Computed values

SnSi5C6 (space group Cm) / PET-OMAD-S (machine-learned potential) / VRH shear modulus G: 143.6 GPa / Hill Young's modulus EH: 346.5 GPa / Poisson's ratio νH in the Hill approximation: 0.206 / Vickers hardness predicted by an empirical model: 21.69 GPa / isotropic aggregate VP: 9.737 km/s / aggregate shear-wave velocity VS: 5.925 km/s
Mg3CdO4 (space group P4/mmm), Fe substituting for Mg (site 2 of 2), under -2% of biaxial strain in the (001) plane, 1 in 12 / PBEsol0 (remark: doubtful) / calculated maximum bandgap in the neighbourhood of the Fermi energy: 2.749 eV